Simulation summary

Formula & Symmetry & Functional & Result \\
\hline
GaInPd2Sr & P4/nmm & r²SCAN & C_abs/V of a small sphere in water (400–700 nm) 35 μm²/μm³; C_abs/V of a small sphere in water (700–1350 nm) 3.9 μm²/μm³ \\
Mn2CuCs3Cl9 & C2/m & HSE & largest absolute integrated magnetization in any Mn atomic sphere 4.40 μB; largest absolute integrated magnetization in any Cu atomic sphere 0.62 μB \\